Formula, Symmetry, Case, Theory, Remark, Result
monoclinic Bi3InSb2Te9, "Cm, monoclinic", "two-dimensional (2D) nanosheet, thickness 1 layer", r2SCAN+D3(BJ), -, effective mass of electrons 0.68 m_e
(11-20) rhombohedral NaCrSe2 surface, "R3m, rhombohedral", 7.4 Å thick film, DFT (r2SCAN), -, electron affinity 4.17 eV
(010) orthorhombic Zr2Ta2MoC5 surface, "Imm2, orthorhombic", 6.8 Å thick film, r2SCAN+rVV10, -, calculated E_g 0.00 eV
(110) monoclinic Zr2VN2 surface, "C2/m, monoclinic", 4.1 Å thick film, hybrid DFT (HSE06), -, calculated E_g 0.00 eV
rhombohedral GaBiTe2, "R-3m, rhombohedral", "S-for-Te substitution, on 1 of 14 sublattice sites", HSE12+SOC, -, calculated max. energy gap near E_F 0.456 eV; calculated HOMO-LUMO gap 0.456 eV
La2NiTiO6, R-3, "(11-20) surface, 8.3 Å film", DFT (r2SCAN), not the ground state, magnetization M 0.20 Bohr magnetons per atom
Sb2STe2, -, sheet, BLYP, doubtful, electron affinity 4.35 eV
trigonal Y3NiCu2Al3, "P31m, trigonal", "neutral Al vacancy, supercell of 27 atoms", DFT (r2SCAN), -, average outward displacement of the defect's nearest neighbors 0.142 Å; greatest distance moved by any host atom 0.274 Å
trigonal Sr2PtIn6, "P-3m1, trigonal", -, HSEsol, -, calculated E_g 0.00 eV
monoclinic HfSeTe, "P21/m, monoclinic", "two-dimensional (2D) nanosheet, number of layers: 2", r2SCAN+D3(BJ), -, energy of cleavage 0.32 J/m²
Mg6ZnAl, C2/m, -, DFT (r2SCAN), -, unit-cell parameter a 6.123 Å; lattice parameter b 6.105 Å; c-axis length 9.187 Å
cubic NaBa4B3N6, "Im-3m, cubic", "P-for-N substitution, on 1 of 12 sublattice sites", r2SCAN+D4, -, energy of substitution 1.59 eV
(110) monoclinic BaPt2Sb2 surface, "C2/m, monoclinic", 14.3 Å thick film, vdW-DF2, -, WF 4.06 eV
(10-10) trigonal Fe2Co3Ge surface, "P-3m1, trigonal", 3.4 Å thick film, DFT-PBEsol, doubtful: the result may have an error that comes from the set-up or the analysis, maximum local spin moment 2.910 Bohr magnetons
MoSi2-type OsAl2, -, -, TASK, -, calculated direct band gap 1.678 eV
SrMg5Y4, P4/mmm, "neutral Mg vacancy (site 3 of 3), 40-atom cell, from the pure elements", AM05, doubtful: it includes the strain energy of another functional's geometry, defect formation energy 1.84 eV